- GeSi4 (space group C2/m), +3% uniaxial strain along [010]: DFT (PBE) calculated E_g (direct) 0.879 eV
- ordered In₀.₄Al₀.₆As (space group #160): DFT (PBE) CBM effective mass 0.07 m_e
- ZrSSe, nanosheet, in-plane ε_xx = ε_yy = -1.6%: WC calculated E_g 0.4 eV
- MoSeTe (space group #187): DFT-LDA calculated E_g 0.6 eV
- ordered Sn₀.₅Ge₀.₅Se (space group #31), biaxial ε_∥ = +0.8%, (010) plane: rev-vdW-DF2 first-shell Ge bond distance (max.) 2.645 angstrom, lattice strain perpendicular to the (010) planes -0.388 %
- ReMoO₅ (space group #9): MACE-MPA-0 (machine-learned potential) (remark: without LO-TO splitting) maximum zone-center phonon frequency (no LO-TO splitting) 709 cm-1
- Ga₂O₂Se (space group #139): DFT (PBE) density 5.967 g/cm^3, average nearest-neighbour interatomic distance 2.234 angstrom, lattice parameter a 3.577 angstrom, c lattice constant 10.89 angstrom, average Ga-site bond length (4 nearest neighbors) 2.018 angstrom
- InS (space group #140), -2.25% [110] uniaxial strain: revPBE+D3 calculated E_g (direct) 0.475 eV [experimental value: unstrained InS (β, orthorhombic): smallest direct gap = 2.58 eV]